First-principles data

crystal & symmetry & functional & remark & E$_f$ [eV per atom] \\
\hline
Pd$_6$TlSb & P4/mmm & PET-OMAD-S (machine-learned potential) & - & -0.35 \\
BaCaLi$_2$Bi$_4$ & Imma & r2SCAN & - & -0.64 \\
Co5NiAl6 & Cmmm & PBEsol & - & -0.63 \\
Mg$_3$Zn$_2$S$_2$Te$_3$ & Imm2 & PET-MAD-S 1.6 (machine-learned potential) & - & -1.04 \\
barium hexafluororhodate(IV) & R-3m & r2SCAN & doubtful & -2.75 \\
Cd3HgS3Se & P4/mmm & LDA & - & -0.54 \\
Nb$_3$GaC$_2$ & P6$_3$/mmc & LDA & doubtful: it includes the strain energy of another functional's geometry & -0.65 \\
Mo3ReSe4Te4 & Pm, monoclinic & rev-vdW-DF2 & - & -0.32 \\